CuMg2Sc3 (P4/mmm) was studied in DFT-HSE06 (remark: doubtful: it includes the strain energy of another functional's geometry), where its E_f equals -0.12 eV/atom.

TiRu5Al4 (P4/mmm) was studied in DFT-HSE06 (remark: doubtful: it includes the strain energy of another functional's geometry), where its E_f equals -0.88 eV/atom.

Within DFT-r2SCAN, AgS2Se2Y5 (C2/m) is found to have an E_f of -1.77 eV/atom.

Within DFT (LDA), CoNiSnZr (F-43m) (remark: doubtful: it includes the strain energy of another functional's geometry) is found to have an E_f of -0.38 eV/atom.